crystal	system	functional	remark	result
atomic H adsorbed on Al-terminated Al3Ta(110) precovered with 17.9 Ta per nm²	1.4 nm² cell	rev-vdW-DF2	-	nearest surface Ta distance from adsorbate H 1.96 angstrom
the reaction NH3* → NH2* + H* on Al/Ni-terminated NiAl(110) precovered with 6.4 NH per nm²	0.94 nm² cell	RPBE//rev-vdW-DF2	-	reverse activation barrier from the separately adsorbed products 1.05 eV; energy of the activated complex relative to the reactant in the gas phase 0.92 eV; ΔΔE_TS (covered − clean, each vs. gas phase) 0.14 eV
AlN(0001) surface with three F atoms per four surface Al atoms	reacted HBr (split into Br (on Al) and H (on F)), adsorbed at a surface density of 1.00 × 10¹⁴ per cm²	r2SCAN on r2SCAN+rVV10 geometries	the slab has an unscreened polarization field; other products may be lower	adsorbate-induced VL shift vs. the surface before adsorption 0.39 eV
clean rutile SnO2(110) surface	etch step *SnBr + HBr(g) → *SnBr-Br + H (on 1 O) (HBr splitting its H-Br bond; once the site has reacted with 1 HBr), A_cell = 1.29 nm²	HSE06-D3(BJ)//r2SCAN+rVV10	sensitive to the slab's thickness	calculated thin-slab energy gap before the reaction step, taking surface states into account 2.26 eV; E_HOMO (slab, before reaction, vs. vacuum) -8.44 eV; energy of the lowest unoccupied state of the initial slab, referenced to vacuum -6.18 eV